DFT results

Calculations on the gas-phase dissociation YCl3(NH3)⁻ → YCl2(NH3) + Cl⁻ with ωB97M-V//ωB97X-D3(BJ) (remark: not checked against measurements) yield a D(0 K) of 2.66 eV.

Calculations on an Oᵢ center in corundum (alumina) (charge +2, spin 1, about C1 symmetry, nucleus: O with 1 O at 1.33 Å and 1 Al at 1.87 Å, part of the defect and with the most spin) with r²SCAN on HSE06 geometries (remark: a lower, rearranged state exists; the ground state is unsure; in a test radical the isotropic part was over 25% off the all-electron value) yield a ¹⁷O A_iso of -66.0 MHz and an A_dip(¹⁷O) (A∥ = A_iso + 2A_dip) of -30.0 MHz.

Calculations on atomic H adsorbed on 4H-SiC(0001), with one H on each top Si atom (coverage 1.02 per nm², reacted: H2 (with H from the surface, unbound)) with ωB97M-V//r²SCAN+rVV10 (remark: not checked against measurements; other products may be lower) yield an adsorption energy with surface reaction, referenced to the gas-phase molecule (exothermic negative) of -0.53 eV.

Calculations on SiI₃ on the Si-terminated C49-TiSi₂(021) surface (a < c < b) with optB88-vdW//rev-vdW-DF2 (remark: the same calculation in rev-vdW-DF2 missed its lab check; the surface itself rearranges; an adsorbate has partly split; some starts fell apart, so it may be short-lived) yield an E_form (ref. HI(g), SiH₄(g), H₂(g)) of -3.45 eV.

With ωB97M-V/SMD//B3LYP-D4, we obtain for the intermediate in the aqueous cleavage of the Sn-O bond of Sn(OH)3-OIn(OH)2(H2O) (a cluster model of an oxide of In, Ga, Zn or Sn, such as IGZO or ITO) by F⁻ (3 further explicit waters, etchant at 1 mol/L, a path on which the metal first binds the new group; at this point: with the bond whole and a new group other than water on the metal) a Sn–O(leaving group) Wiberg bond index of 0.41, an IAO atomic charge at the Sn centre of 1.98 e, an IAO charge on the leaving O of -0.89 e and a Sn-F Wiberg bond order (new bond) of 0.45.

With r2SCAN, we obtain for an O atom (bonded to 4 Zn; to 3 Zn without the defect; 2.55 Å from the defect) at an O vacancy holding one H (charge -1; as H on metal; the missing O was bonded to 1 In and 3 Zn; nearest metals Zn at 1.5 Å, Zn at 1.8 Å, In at 2.0 Å, Zn at 2.5 Å and Zn at 3.1 Å) in amorphous In-Zn oxide (In:Zn = 1:3) (remark: not checked against measurements; a learned potential made the glass; it may ionize in a larger cell; metals trap two of the electrons, and in HSE06 such forms are almost never as stable as charge +1; without the cell's charged background, about 0.2 eV higher per unit of positive charge; with the core hole its sign may differ) an initial-state chemical shift of the O 1s binding energy from its mean in the defect-free film of -0.54 eV and an initial-state oxygen 1s core-electron binding energy minus that of the same atom without the defect of 0.09 eV.

Calculations on the gas-phase dissociative electron attachment e⁻ + GeH2Cl → GeHCl + H⁻ with CCSD(T)//ωB97X-D3(BJ) (remark: not checked against measurements) yield a thermodynamic threshold energy at 0 K of 1.19 eV.

Calculations on the reaction Ru(CH3)Cp(CO)* → RuCp(CO)* + CH3* on Ru(0001) with r²SCAN+rVV10//rev-vdW-DF2 (remark: the same calculation in rev-vdW-DF2 missed its lab check) yield an ETS − EIS, with the adsorbed reactant as initial state of 0.07 eV.

Calculations on the dissociation of adsorbed SiH₂ into adsorbed SiH and H on the Co/Si-terminated CoSi(100) surface with rev-vdW-DF2 (remark: not checked against measurements) yield a ΔEr (each adsorbed species calculated separately) of 0.24 eV.

With r²SCAN molecular dynamics, we obtain for a struck Si lattice atom in cubic Si (silicon) [Fd3̄m] (single 14.3 eV recoil along [1 0.47 0.85] in a 144-atom cell at 0 K, 4-fold Si coordination, launched 16° from the vector to a bonded neighbour, initial line of flight passing 0.7 Å from the Si atom 2.3 Å ahead) (remark: from the last frame, without relaxing) a final N_vac(Si) of 1, a number of surviving interstitials, off-site atoms and antisites of 1, a like-atom replacement count of 1 and a final PKA displacement of 0.1 Å.

With r²SCAN+rVV10, we obtain for a free-standing (111) film of 5 cation layers cut from monoclinic (P21/c) HfO2 (with 4 HF taken up on each face per 49 Å² cell) (remark: not checked against measurements) an average bond length d_avg in cation layer 1 from the surface (mean of both sides of the slab) of 2.098 Å, an average bond length d_avg in cation layer 2 from the surface (mean of both sides of the slab) of 2.126 Å and an average bond length d_avg in cation layer 3 from the surface (mean of both sides of the slab) of 2.126 Å.

With transition-state theory on r²SCAN-D4//PBE0-D3(BJ), we obtain for the gas-phase reaction Y(NMe2)3 + NH3 → Y(NH2)(NMe2)2 + HNMe2 (remark: not checked against measurements; the saddle lies below the separated products; the reactants first form a complex; the barrier from the reactants' complex may be much higher; at the collision or kT/h limit) a log10 of the pseudo-first-order rate coefficient (s⁻¹) at 400 °C under 100 Pa of the co-reactant of 6.9.

With PBE0-D3(BJ)/SMD//B3LYP-D4, we obtain for the aqueous cleavage of the Si-C bond of Si(OH)3-C≡CH (a cluster model of a low-k film, as made or after a plasma) by water (associative mechanism, in pure water, 3 extra water molecules treated explicitly) (remark: this method missed its lab check) a relative Gibbs energy of the pre-reactive complex (25 °C, separated reactants as zero) of 5.7 kJ mol⁻¹, a free energy of activation from the separated reactants to the first transition state at 25 °C (Si–O bond formation with 2 hydrogen transfers) of 76.4 kJ mol⁻¹, a relative Gibbs energy of the intermediate adduct (25 °C, separated reactants taken as zero) of 72.0 kJ mol⁻¹, a Gibbs free energy of TS2 (Si–C bond cleavage with 2 H transfers) relative to the separated reactants at 25 °C of 102.4 kJ mol⁻¹ and a relative Gibbs energy of the post-reaction complex (25 °C, separated reactants as zero) of -45.1 kJ mol⁻¹.

Calculations on the isolated neutral Na–W diatomic system (lowest state found, referenced to the free atoms) with scalar-relativistic PBE0 (remark: not checked against measurements; lacks spin-orbit coupling, which matters here) yield an interaction energy at a separation of 2.6 Å of -0.727 eV.

With HSE06 on r²SCAN geometries, we obtain for a Ga atom (bonded to 4 O; 4.00 Å from the defect) at an O vacancy holding one H (charge +1; as H on metal; the missing O was bonded to 3 In; nearest metals In at 2.0 Å, In at 2.2 Å, In at 2.3 Å, Ga at 3.2 Å and Zn at 3.6 Å) in low-density non-crystalline InGaZnO₄ (mass density 4.75 g/cm³) (remark: such values missed their lab check; a learned potential made the glass) a ⁷¹Ga NMR quadrupolar coupling parameter C_Q of 11.9 MHz.

Calculations on an O atom (neighbours In at 2.05 Å (which has 5 O), In at 2.25 Å (5 O), In at 2.27 Å (5 O), In at 2.32 Å (6 O)) in a-In–Ga–Zn–O with cation ratio In:Ga:Zn = 3:1:1 (pristine, quenched model 1) with r²SCAN ΔSCF (remark: not checked against measurements; a learned potential made the glass) yield an O 1s BE shift vs. mean O BE of the defect-free film of 0.00 eV.

Calculations on an isolated pair of neutral In and Xe atoms (lowest electronic state found, the interaction energy over the bare nuclei's repulsion) with scalar-relativistic r²SCAN (remark: not checked against measurements) yield a screening function at r = 0.8 Å of 0.0159, a screening function at r = 0.9 Å of 0.0114, a screening function at r = 1 Å of 0.00811, a screening function at r = 1.1 Å of 0.00578, a screening function at r = 1.2 Å of 0.00419 and a screening function at r = 1.3 Å of 0.00308.

With LAK on r²SCAN geometries, we obtain for an H atom (neighbours Ga at 1.71 Å (which has 3 O), Zn at 1.85 Å (4 O), In at 2.23 Å (5 O); nearest O at 2.51 and 2.59 Å) at an O vacancy holding two H (charge +2; as one H on metal and a hydroxyl; the missing O was bonded to 1 In, 1 Ga and 1 Zn; nearest metals Ga at 1.8 Å, Zn at 2.1 Å, In at 2.1 Å, Ga at 3.0 Å and Zn at 3.6 Å) in a-In–Ga–Zn–O with cation ratio In:Ga:Zn = 2:1:1 (remark: such values missed their lab check, which had only other elements; a learned potential made the glass; includes a lasting rearrangement of the glass; the sign means little, as η is near 1) a ²H quadrupolar coupling constant (C_Q) of 0.040 MHz and an electric-field-gradient (EFG) asymmetry η of 0.94.

With PBEsol on r²SCAN+rVV10 geometries, we obtain for a shorted capacitor of wurtzite Al0.67Sc0.33N (0001) on Ti-ended TiN(111) and under Al(111) (8 cation planes thick, ordered alloy with zigzag chains of the rarer cation, rock-salt TiN and fcc Al strained to fit the film, abrupt single-domain model, polarized toward the top interface) (remark: the same calculation in HSE06 missed its lab check; the bottom electrode is strained by up to 5.6%) an n-type SBH (polarization away from the interface) of 0.46 eV, an electron injection barrier at the electrode to which the polarization points of 0.83 eV, a hole injection barrier at the electrode from which the polarization points away of 2.37 eV and a p-type SBH (polarization into the interface) of 1.99 eV.

With scalar-relativistic r²SCAN, we obtain for the isolated neutral Ar–In diatomic system (lowest electronic state found, interaction energy divided by the bare nuclear Coulomb repulsion) (remark: not checked against measurements) a screening function at r = 0.25 Å of 0.182, a screening function at r = 0.3 Å of 0.146, a screening function at r = 0.35 Å of 0.116, a screening function at r = 0.4 Å of 0.0926, a screening function at r = 0.45 Å of 0.0756 and a screening function at r = 0.5 Å of 0.0626.

Calculations on the gas-phase reaction ZrBr4 + NH3 → ZrBr3(NH2) + HBr with PBE0-D3(BJ) (remark: not checked against measurements) yield a reaction enthalpy at 298 K of 80.4 kJ mol⁻¹ and a reaction entropy at 298 K and 1 bar of 36 J/(mol K).

With ωB97M-V//ωB97X-D3(BJ), we obtain for the SiF₂Cl + F⁺ + 2e⁻ channel in the electron ionization of gas-phase SiF₃Cl (remark: not checked against measurements) a thermodynamic threshold energy at 0 K of 24.34 eV.

Calculations on the reaction C6H5S* + H2 → PhSH + H* at a full inhibitor layer of benzenethiol (bound by PhSH + NH2* → C6H5S* + NH3; 3.4 per nm²) on amorphous Si3N4 with 4.3 NH2 and 4.3 NH per nm² (1.16 nm² cell, gas at 10 Pa) with transition-state theory on ωB97M-V//r²SCAN+rVV10 (remark: r2SCAN+rVV10 missed its lab check on layers' densities and losses; its edge-sharing tetrahedra may be unusually reactive; one patch of a glass that a learned potential made; the slab has a lower form) yield an Arrhenius activation energy for reaction from the adsorbed state (250 °C) of 2.45 eV, a log10 of the forward rate constant from the adsorbed state (s⁻¹) at 250 °C of -13.1, a log10 of the rate constant of the reverse reaction in s⁻¹ at 250 °C of -7.9, a −kB d ln k_des/d(1/T) of the gaseous product at 250 °C of 0.78 eV, a base-10 logarithm of the product desorption rate constant in s⁻¹ at 250 °C of 9.3 and a log10 of the reaction probability at 250 °C of -25.8.

With HSE06 on r²SCAN geometries, we obtain for a Ga atom (bonded to 5 O; 2.54 Å from the defect) at interstitial H (charge -1; as a hydroxyl; nearest metals Ga at 2.4 Å, Ga at 2.4 Å, Ga at 2.5 Å, Ga at 2.8 Å and Ga at 3.2 Å) in amorphous Ga2O3 (remark: such values missed their lab check; a learned potential made the glass; metals trap two of the electrons, and in HSE06 such forms are almost never as stable as charge +1; includes a lasting rearrangement of the glass) a ⁷¹Ga NMR quadrupolar coupling parameter C_Q of 14.6 MHz.

With LC-ωPBE-D3(BJ)/SMD//B3LYP-D4, we obtain for the aqueous cleavage of the Zr-O bond of Zr(OH)3-OSi(OH)3 (a cluster model of a silicate of Zr) by acid hydrolysis with H3O⁺ (3 further explicit waters, etchant at 1 mol/L, hydrolysis) (remark: this method missed its lab check; includes the metal's uptake of water; the metal may hold too few waters; forms with a further bridge, which can be much lower, were left out) a relative Gibbs energy of the pre-reactive complex (25 °C, separated reactants as zero) of -52.2 kJ mol⁻¹, an activation free energy ΔG‡ for breaking the Zr-O bond at 25 °C (referenced to infinitely separated reactants) of 7.6 kJ mol⁻¹ and a relative Gibbs energy of the post-reaction complex (25 °C, separated reactants as zero) of -28.4 kJ mol⁻¹.

Calculations on a C atom (bonded to 2 C and O) of intact adsorbed hexafluoroacetylacetone (enol) on TiN(111), with a full layer of O in the places of the next N, and H on one O in three (coverage 1.08 per nm²) with r²SCAN on r²SCAN+rVV10 geometries (remark: an idealized termination; a bond of the surface opens) yield an atoms-in-molecules (AIM) charge on C in the ground state of 0.54 e, a q_Bader(C) with the core hole (hole charge included) of -0.57 e and an adsorbate Bader electron gain in the core-hole state (overstates charge transfer) of 0.69.

Calculations on the isolated neutral Co–Kr diatomic system (b = 0 trajectory on the lowest electronic state found, as a function of relative translational energy) with scalar-relativistic ωB97M-V (remark: not checked against measurements) yield an apsis of the collision at 1000 eV of 0.577 Å and an apsis of the collision at 3000 eV of 0.4001 Å.

With r2SCAN, we obtain for ordered Sc-for-Ga substitution (1 per 6 Ga sites) in GaN (gallium nitride) [P6₃mc] (WZ structure, P31m Ga₅ScN₆ cell, charge state q = 0, tension ∥ [0001], other σij = 0) a true tensile stress at 13.9% strain of 29.8 GPa, a true tensile stress at 14.5% strain of 29.7 GPa, a true tensile stress at 15% strain of 29.3 GPa, a true tensile stress at 15.3% strain of 29.2 GPa, a true tensile stress at 15.6% strain of 28.8 GPa and a true tensile stress at 16.2% strain of 25.7 GPa.

Calculations on a C_Al center in AlN (aluminum nitride) (defect charge -1, C in a relaxed off-site position, scattering by free carriers excluded, 1e20 defects per cm³, mean over crystal directions) with PBEsol (partly with r²SCAN force constants) + T-matrix and Boltzmann transport (remark: the same calculation in r2SCAN missed its lab check on dopants that give free carriers; the defect's scattering is probably a little low) yield a κL (300 K, defect IFC perturbation only) of 160 W/m-K.

With detailed balance with unit sticking on optB88-vdW//rev-vdW-DF2, we obtain for RuI₃ adsorption on Ru/Si-terminated CsCl-type RuSi(110) (remark: the same calculation in rev-vdW-DF2 missed its lab check on binding energies) a log10 of the desorption rate constant in s⁻¹ at 200 °C of -35.4, a log10 of the desorption rate constant in s⁻¹ at 300 °C of -25.9 and a log10 of the desorption rate constant in s⁻¹ at 400 °C of -19.2.

With PBEsol ΔSCF on HSE06 geometries, we obtain for a C atom (bonded to 1 H at 1.09 Å and 3 Si at 1.98 to 2.01 Å; 4.8 Å from the defect's centre; 0.5 Å into the amorphous SiO2 from the interface at the Si face (0001) of 4H-SiC) at interstitial H (charge -1; 5.3 Å into the amorphous SiO2 from the interface at the Si face (0001) of 4H-SiC) in a stack of nitrided SiO₂ on the (0001) and (000-1) faces of 4H-SiC (remark: atoms' shifts narrowly missed their lab check; one small model of the interface; atoms move off their sites) an EB(C 1s, with defect) − EB(C 1s, same atom without defect) of -0.25 eV, a ΔEB^initial(C 1s) vs. the same atom without the defect of -0.27 eV and a final-state (screening) contribution to the C 1s binding energy shift relative to the same atom in the defect-free structure of 0.02 eV.

With r2SCAN, we obtain for a freestanding 1.36-nm-thick (110)-oriented thin film of tetragonal MoSi₂ (molybdenum disilicide) [I4/mmm] (6 ML thick) (remark: not checked against measurements) a per-atom excess energy E_exc vs. bulk (0 K) of 0.282 eV per atom and an excess energy per unit nominal surface area at 0 K of 2.30 J/m^2.